Computed values

- Si<sub>2</sub>GeO<sub>6</sub> [C222]: HSE03 (remark: doubtful: it includes the strain energy of another functional's geometry) energy of mixing from SiO2 and GeO2 in the P6222 structure 3.428 meV/atom